Calculated properties

With r2SCAN on r2SCAN+rVV10 geometries, we obtain for the adsorbed product of the step O-AlMeCl* + O3 → O-AlCl(CH2-OOOH)* (earlier: AlMe2Cl monomer binds at O-H and loses Me as CH4) on α-cristobalite SiO₂(101) surface with 4.9 single silanol groups per nm² (coverage = 0.61/nm2) (remark: the product may have lower forms) a shift of the vacuum level by the adsorbate (relative to the adsorbate-free surface) of 0.10 eV.
Calculations on intact adsorbed MoF6 on fluorinated monoclinic HfO2(-111), with 18.3 F per nm² (coverage 0.76 per nm²) with r2SCAN on r2SCAN+rVV10 geometries (remark: the surface is metastable, as it has a lower form; a bond of the surface opens) yield a shift of the vacuum level by the adsorbate (relative to the adsorbate-free surface) of -0.59 eV.